Calculated properties

non-crystalline Al2O3 with 7.2 surface OH groups per square nanometer, reaction O-H* + MoCl5 → O-MoCl4* + HCl at a full inhibitor layer of methanesulfonic acid (bound by MeSO3H + OH* → CH3SO3* + H2O; 3.6 per nm²), 1.11 nm² cell, gas at 10 Pa; transition-state theory on r2SCAN+rVV10 (remark: not checked against measurements; a surface atom is drawn up, over an unknown barrier; an unconfirmed saddle; one patch of a glass that a learned potential made; other bonds change too; the slab has a lower form; with estimated vibrations); log10 of the site-normalised net rate (s⁻¹) at 250 °C, parallel reactions not considered -10.3; log10 of the site-normalised net rate (s⁻¹) at 400 °C, parallel reactions not considered -8.5; log10 of the site-normalised net rate (s⁻¹) at 550 °C, parallel reactions not considered -7.4
Ru(0001) (clean surface), reaction Ru(tmm)(CO)3 → C7H5O3Ru* + H* (by C-H scission; Ru(tmm)(CO)3 = tricarbonyl(trimethylenemethane)ruthenium) at a full inhibitor layer of thiophene (bound by thiophene → C4H4S*; 2.5 per nm²), 1.57 nm² cell, gas at 10 Pa; transition-state theory on rev-vdW-DF2//r2SCAN+rVV10 (remark: not checked against measurements; assumes that the H is carried off; with estimated vibrations); log10 of the site-normalised net rate (s⁻¹) at 150 °C, parallel reactions not considered -6.4; log10 of the site-normalised net rate (s⁻¹) at 250 °C, parallel reactions not considered -5.4; log10 of the site-normalised net rate (s⁻¹) at 350 °C, parallel reactions not considered -4.7
Cu(111) (clean surface), reaction SiH3(NiPr2) → SiH2(NiPr2)* + H* (SiH3(NiPr2) = (diisopropylamino)silane) at a full inhibitor layer of aniline (bound by aniline → C6H6N* + ½ H2; 5.4 per nm²), less one molecule per cell,, 1.48 nm² cell, gas at 10 Pa; transition-state theory on r2SCAN+rVV10 (remark: not checked against measurements; assumes that the H is carried off; from a constrained structure, not a true saddle; with estimated vibrations); log10 of the site-normalised net rate (s⁻¹) at 150 °C, parallel reactions not considered -21.8; log10 of the site-normalised net rate (s⁻¹) at 250 °C, parallel reactions not considered -17.9; log10 of the site-normalised net rate (s⁻¹) at 350 °C, parallel reactions not considered -15.2
amorphous Si3N4 with 4.3×10¹⁴ cm⁻² NH2 and 4.3×10¹⁴ cm⁻² NH, reaction [C6H4N3]* + Hf(NMe2)4 → NMe2* + [C6H4N3]Hf(NMe2)3 (Hf(NMe2)4 = tetrakis(dimethylamido)hafnium) at a full inhibitor layer of benzotriazole (bound by benzotriazole + NH2* → C6H4N3* + NH3; 3.4 per nm²), less one molecule per cell,, 1.16 nm² cell, gas at 10 Pa; transition-state theory on rev-vdW-DF2//r2SCAN+rVV10 (remark: not checked against measurements; from a constrained structure, not a true saddle; its edge-sharing tetrahedra may be unusually reactive; one patch of a glass that a learned potential made; the slab has a lower form; the top may be a constrained point on the way into the layer; with estimated vibrations); log10 of the site-normalised net rate (s⁻¹) at 150 °C, parallel reactions not considered -19.2; log10 of the site-normalised net rate (s⁻¹) at 250 °C, parallel reactions not considered -16.9; log10 of the site-normalised net rate (s⁻¹) at 350 °C, parallel reactions not considered -15.2
W(110) (clean surface), reaction Mo(MeCp)(CO)2(NO) → Mo(MeCp)(CO)(NO)* + CO* (Mo(MeCp)(CO)2(NO) = dicarbonyl(methylcyclopentadienyl)(nitrosyl)molybdenum) at a full inhibitor layer of acetic acid (bound by AcOH → C2H3O2* + ½ H2; 7.4 per nm²), 1.48 nm² cell, gas at 10 Pa; transition-state theory on rev-vdW-DF2//r2SCAN+rVV10 (remark: not checked against measurements; a product has no bond to the surface, and might desorb; the inhibitors move aside, over an unknown barrier; the product can fall back, so it assumes a further step that takes 1 s; with estimated vibrations); log10 of the site-normalised net rate (s⁻¹) at 150 °C, parallel reactions not considered -35.0; log10 of the site-normalised net rate (s⁻¹) at 250 °C, parallel reactions not considered -31.8; log10 of the site-normalised net rate (s⁻¹) at 350 °C, parallel reactions not considered -29.6
Si(100)-(2×1):H with one H per dimer atom, reaction Si-H* + Hf(MeCp)2Me(OMe) → Si-Hf(MeCp)2Me* + MeOH (Hf(MeCp)2Me(OMe) = methoxo(methyl)bis(methylcyclopentadienyl)hafnium), 1.18 nm² cell, gas at 10 Pa; transition-state theory on rev-vdW-DF2//r2SCAN+rVV10 (remark: this method missed its lab check on sticking probabilities; a lower path may exist; the saddle may be that of another motion; with estimated vibrations); log10 of the site-normalised net rate (s⁻¹) at 150 °C, parallel reactions not considered -13.8; log10 of the site-normalised net rate (s⁻¹) at 250 °C, parallel reactions not considered -11.8; log10 of the site-normalised net rate (s⁻¹) at 350 °C, parallel reactions not considered -10.4; log10 of the site-normalised net rate (s⁻¹) at 450 °C, parallel reactions not considered -9.4
hydroxylated monoclinic ZrO2(-111), with 4.5 bridging OH per nm², reaction MoCl5 → MoCl4* + Cl* at a full inhibitor layer of bis(dimethylamino)dimethylsilane (bound by SiMe2(NMe2)2 + H* → SiC4H12N* + C2H7N; 2.3 per nm²), 1.33 nm² cell, gas at 10 Pa; transition-state theory on rev-vdW-DF2//r2SCAN+rVV10 (remark: not checked against measurements; from a constrained structure, not a true saddle; the final products' energy is unknown; the reference layer relaxed to a lower form; with estimated vibrations); log10 of the site-normalised net rate (s⁻¹) at 250 °C, parallel reactions not considered -35.6; log10 of the site-normalised net rate (s⁻¹) at 400 °C, parallel reactions not considered -27.7; log10 of the site-normalised net rate (s⁻¹) at 550 °C, parallel reactions not considered -22.7
non-crystalline SiO2 with 4.1 surface OH groups per square nanometer, reaction O-[C3H9Si]* + HfCpCl3 → O-Hf(C5H5)Cl2* + [C3H9Si]Cl (HfCpCl3 = trichloro(cyclopentadienyl)hafnium) at a full inhibitor layer of (dimethylamino)trimethylsilane (bound by SiMe3(NMe2) + H* → SiC3H9* + C2H7N; 2.8 per nm²), less one molecule per cell,, 1.45 nm² cell, gas at 10 Pa; transition-state theory on HSE06-D3(BJ)//r2SCAN+rVV10 (remark: not checked against measurements; one patch of a glass that a learned potential made; the slab has a lower form; with estimated vibrations); log10 of the site-normalised net rate (s⁻¹) at 150 °C, parallel reactions not considered -16.7; log10 of the site-normalised net rate (s⁻¹) at 250 °C, parallel reactions not considered -13.9; log10 of the site-normalised net rate (s⁻¹) at 350 °C, parallel reactions not considered -11.9
non-crystalline HfO2 with 6.7 surface OH groups per square nanometer, reaction BuPO3H2 → PC4H10O3* + H* (BuPO3H2 = butylphosphonic acid), 1.19 nm² cell, gas at 10 Pa; transition-state theory on ωB97M-V//r2SCAN+rVV10 (remark: r2SCAN+rVV10 missed its lab check on sticking probabilities; no saddle was found; one patch of a glass that a learned potential made; the product can fall back, so it assumes a further step that takes 1 s); log10 of the site-normalised net rate (s⁻¹) at 150 °C, parallel reactions not considered 4.3; log10 of the site-normalised net rate (s⁻¹) at 250 °C, parallel reactions not considered 4.2; log10 of the site-normalised net rate (s⁻¹) at 350 °C, parallel reactions not considered 1.4; log10 of the site-normalised net rate (s⁻¹) at 450 °C, parallel reactions not considered -1.3
Pt(111) (clean surface), reaction HfCl4 → HfCl3* + Cl* at a full inhibitor layer of trimethoxy(propyl)silane (bound by Si(nPr)(OMe)3 → SiC6H15O3* + ½ H2; 1.8 per nm²), 1.67 nm² cell, gas at 10 Pa; transition-state theory on r2SCAN+rVV10 (remark: not checked against measurements; from a constrained structure, not a true saddle; the product can fall back, so it assumes a further step that takes 1 s; the top may be a constrained point on the way into the layer; with estimated vibrations); log10 of the site-normalised net rate (s⁻¹) at 150 °C, parallel reactions not considered -0.7; log10 of the site-normalised net rate (s⁻¹) at 250 °C, parallel reactions not considered -0.8; log10 of the site-normalised net rate (s⁻¹) at 350 °C, parallel reactions not considered -2.3
non-crystalline Ta2O5 with 4.7 surface OH groups per square nanometer, reaction MoCl5 → MoCl4* + Cl* at a full inhibitor layer of aniline (bound by aniline + OH* → C6H6N* + H2O; 3.9 per nm²), less one molecule per cell,, 1.27 nm² cell, gas at 10 Pa; transition-state theory on HSE06-D3(BJ)//r2SCAN+rVV10 (remark: not checked against measurements; a product has no bond to the surface, and might desorb; an unconfirmed saddle; one patch of a glass that a learned potential made; the adsorbed precursor is ionized, so this holds only at about one per cell; the product can fall back, so it assumes a further step that takes 1 s; the slab has a lower form; with estimated vibrations); log10 of the site-normalised net rate (s⁻¹) at 250 °C, parallel reactions not considered -4.3; log10 of the site-normalised net rate (s⁻¹) at 400 °C, parallel reactions not considered -6.2; log10 of the site-normalised net rate (s⁻¹) at 550 °C, parallel reactions not considered -7.5
a-MoO3 with 4.1 OH/nm² (Mo native oxide model), reaction O-[C6H11]* + MoCl5 → O-MoCl4* + [C6H11]Cl at a full inhibitor layer of 3-hexyne (bound by hexyne + H* → C6H11*; 2.7 per nm²), 1.46 nm² cell, gas at 10 Pa; transition-state theory on HSE06-D3(BJ)//r2SCAN+rVV10 (remark: not checked against measurements; a structure isn't fully relaxed; from a constrained structure, not a true saddle; one patch of a glass that a learned potential made; with estimated vibrations); log10 of the site-normalised net rate (s⁻¹) at 250 °C, parallel reactions not considered -22.4; log10 of the site-normalised net rate (s⁻¹) at 400 °C, parallel reactions not considered -17.7; log10 of the site-normalised net rate (s⁻¹) at 550 °C, parallel reactions not considered -14.7